Simulation summary

We ran DFT-PBEsol on a (100) superlattice of rutile TiO2 and GeO2 (3 and 3 cation planes in turn, stress-free) (remark: not checked against measurements) and found that its formation energy from 0.5 rutile TiO2 and 0.5 rutile GeO2 is 4.8 meV per formula unit.